HSE06 on r2SCAN geometries gives an O atom (bonded to 3 In and 1 Zn; 3.28 Å from the defect) at an O vacancy holding one H (charge +1; as H on metal; the missing O was bonded to 2 In and 2 Zn; nearest metals Zn at 1.8 Å, In at 2.2 Å, In at 2.2 Å, Zn at 2.9 Å and Zn at 3.5 Å) in amorphous In-Ga-Zn oxide (In:Ga:Zn = 5:1:3) (remark: such values missed their lab check; a learned potential made the glass) a ¹⁷O quadrupolar coupling constant C_Q of 3.20 MHz.